orthorhombic BaMgIn2Ge (space group Imm2) by DFT-r2SCAN => electrons per atom (filled shells, Ba 5p) 6.0, band centre from the Fermi level (filled shells, Ba 5p) -14.22 eV, electrons per atom (filled shells, In 5s) 1.2, band centre from the Fermi level (filled shells, In 5s) -6.07 eV, electrons per atom (filled shells, In 5p) 2.6, band centre from the Fermi level (filled shells, In 5p) -2.92 eV
trigonal NiGeIrO6 (space group P-31c) by r2SCAN+U => volume 10.3 Å³ per atom
C18H12F4MnN2O6 (space group P-1) by r2SCAN+rVV10 => site moments (Mn) 4.23 μB
β-zirconium oxide phosphate by DFT-r2SCAN => distance to the next valence band 0.00 eV
La2Au2Al (space group C2/m) by DFT-r2SCAN => formation energy -0.80 eV per atom
monoclinic BaIrAuBi2 (space group P21/m) by r2SCAN+rVV10 => volume 26.4 Å³ per atom
cubic Mg4Rh7P6 (space group Im-3m) by DFT-r2SCAN => shear modulus 82.4 GPa, Young's modulus 212 GPa, Poisson ratio 0.29, density 6.89 g/cm³, hydrostatic bulk modulus 167 GPa, universal anisotropy index 0.00
hexagonal ZrReSi (space group P-62m) by DFT-r2SCAN => mean Bader charge (Zr) 1.61 e, mean Bader charge (Re) -0.93 e, mean Bader charge (Si) -0.69 e
GaPaS4 (space group I41/amd) by r2SCAN shifted to the HSE06 gap => refractive index at 589 nm (across c) 3.81, refractive index at 589 nm (along c) 3.92
monoclinic Nb2V4Ga3C3 (space group C2/c) by DFT-r2SCAN => nearest neighbours (V–C) 2.02 Å, nearest neighbours (Nb–C) 2.16 Å, nearest neighbours (V–Ga) 2.69 Å
tetragonal Y2NbRuSi2 (space group P-4m2) by DFT-r2SCAN => electrons per atom (filled shells, Y 4d) 2.1, band centre from the Fermi level (filled shells, Y 4d) -2.00 eV, electrons per atom (filled shells, Nb 4d) 4.2, band centre from the Fermi level (filled shells, Nb 4d) -2.62 eV, electrons per atom (filled shells, Ru 4d) 7.3, band centre from the Fermi level (filled shells, Ru 4d) -2.59 eV
monoclinic SrAu2BiSb (space group P21/m) by r2SCAN+rVV10 => mean interband ε2 from 800 to 2500 nm 20
orthorhombic RbBeScSe3 (space group Cmcm) by r2SCAN+SOC => valence spin splitting 0.00 meV, valence spin splitting coefficient α 0.00 eV Å, conduction spin splitting 0.00 meV, conduction spin splitting coefficient α 0.00 eV Å
LiF3 (space group R-3m) by r2SCAN+SOC => r2SCAN gap with the coupling 2.52 eV
monoclinic Rb6I2BrCl2 (space group C2/m) by r2SCAN+rVV10 => magnetisation 0.023 T, spin polarisation at Fermi level 42 %
monoclinic PtCr2O8 (space group C2/m) by r2SCAN+rVV10 => mean Bader basin volume (Pt) 11.8 Å³, mean Bader basin volume (Cr) 7.3 Å³, mean Bader basin volume (O) 14.0 Å³
monoclinic Na4Pt3RhO8 (space group C2/m) by DFT-HSE06 => calculated band gap 1.17 eV
monoclinic Th4SiPTe2 (space group P2/m) by r2SCAN+rVV10 => resistivity times mean free path along worst axis 42.4 ×10⁻¹⁶ Ω m²
monoclinic Ag2SiF7 (space group C2/c) by r2SCAN+rVV10 => shear modulus 20.3 GPa, Young's modulus 54.5 GPa, Poisson ratio 0.34, density 5.22 g/cm³, hydrostatic bulk modulus 55.7 GPa, universal anisotropy index 2.8
rhombohedral Tl2Zn3TcF12 (space group R-3m) by r2SCAN shifted to the HSE06 gap => onset of direct absorption at 1 per μm 5.43 eV, calculated onset above band gap 1.04 eV, onset of direct absorption at 10 per μm 6.30 eV, direct absorption at 589 nm 0.00 per μm, efficiency of an ideal solar cell 0.5 μm thick by direct absorption 0.0 %
trigonal Y6Ge3S14 (space group P3) by r2SCAN shifted to the HSE06 gap => refractive index at 589 nm (across c) 2.99, refractive index at 589 nm (along c) 3.05
La2CdCl8 (space group C2/m) by r2SCAN+rVV10 => mean Bader charge (La) 2.11 e, mean Bader charge (Cd) 1.23 e, mean Bader charge (Cl) -0.68 e
C8H10N8O4Zn2 (space group C2/c) by r2SCAN+rVV10 => mean Bader basin volume (Zn) 11.3 Å³, mean Bader basin volume (C) 6.9 Å³, mean Bader basin volume (O) 16.8 Å³, mean Bader basin volume (N) 14.8 Å³, mean Bader basin volume (H) 5.2 Å³
rhombohedral BaPd4O8 (space group R-3m) by DFT-r2SCAN => energy above hull 83 meV/atom, cohesive energy 4.04 eV/atom, density 5.41 g/cm³
monoclinic Bi2P4O13 (space group C2/c) by DFT-r2SCAN => electron density of states mass 5.0 m_e, effective density of conduction states at 300 K 2.8e+20 per cm³, distance to the next conduction band 0.06 eV, hole mass 3.7 m_e, hole density of states mass 4.4 m_e, effective density of valence states at 300 K 2.3e+20 per cm³
orthorhombic Sr2ZnP2 (space group Ibam) by r2SCAN+rVV10 => mean electron effective mass 0.66 electron masses
tetragonal Zr5Ni2Pt (space group I4/mcm) by DFT-r2SCAN => volume 18.8 Å³ per atom
tetragonal Sr8AsP5 (space group I-4) by r2SCAN+rVV10 => unscreened plasma energy of free electrons 1.65 eV, lowest plasmon 1.38 eV, width of clear window above plasmon 0.00 eV, sunlight absorbed by an opaque piece 72 %, daylight through a 10 nm film 88 %, width of hyperbolic range 0.00 eV
tetragonal NiCoTeO6 (space group P42nm) by r2SCAN+U shifted to the HSE06 gap => refractive index at long wavelengths 3.50, electronic permittivity 12.2, refractive index at 589 nm 2.26, birefringence at long wavelengths 0.279, birefringence at 589 nm 0.200, onset of direct absorption at 1 per μm 0.94 eV
monoclinic TlBiO2 (space group C2/c) by r2SCAN+rVV10 shifted to the HSE06 gap => refractive index at 589 nm (along b) 2.43, refractive index at 589 nm (at 14° from a) 2.59, refractive index at 589 nm (at 26° from c) 2.65
cubic CaLaPdZn (space group F-43m) by DFT-r2SCAN => nearest neighbours (Ca–Zn) 3.15 Å, nearest neighbours (La–Pd) 3.15 Å
hexagonal Zr3RuIr2Ga3 (space group P-62m) by DFT-r2SCAN => interband ε2 (3 eV) 25, interband ε2 (5 eV) 15